Calculated properties

According to MACE-MPA-0 (machine-learned potential), Co1 Hf1 Ni1 Si2 (Cmme) has an E_f of -0.76 eV atom⁻¹.
According to DFT-r2SCAN, Ga2 Mg1 O4 (I4/mmm) has an E_f of -1.54 eV atom⁻¹.
According to DFT-PBE, an atomically thin sheet of Hf1 Se6 Ti1 (remark: doubtful: it includes the strain energy of another functional's geometry) has an E_f of -0.90 eV atom⁻¹.
According to DFT (LDA), zinc blende SiGe has an E_f of 0.02 eV atom⁻¹.
According to SevenNet-l3i5 (machine-learned potential), PtLiGe2 (Pnnm) has an E_f of -0.40 eV atom⁻¹.
According to DFT (LDA), TaGaP (P-62m) (remark: doubtful: it includes the strain energy of another functional's geometry) has an E_f of -0.27 eV atom⁻¹.
According to DFT-PBEsol, an atomically thin sheet of Ca1 I6 Mg2 has an E_f of -1.44 eV atom⁻¹.
At the rev-vdW-DF2 level, In1 Nb1 S2 Se2 (Pm) shows an E_f of -0.70 eV atom⁻¹.
At the DFT-PBEsol level, Ge2 Li1 Rb1 (Imm2) shows an E_f of 0.18 eV atom⁻¹.
According to r2SCAN+rVV10, C5 Ge1 Pb6 (P3m1) (remark: doubtful: it includes the strain energy of another functional's geometry) has an E_f of 1.29 eV atom⁻¹.
According to PBE+U, ErVO4 (I41/amd) has an E_f of -3.22 eV atom⁻¹.
At the DFT-PBE level, Li3SbTe4 (Pm-3m) (remark: doubtful: it includes the strain energy of another functional's geometry) shows an E_f of -0.28 eV atom⁻¹.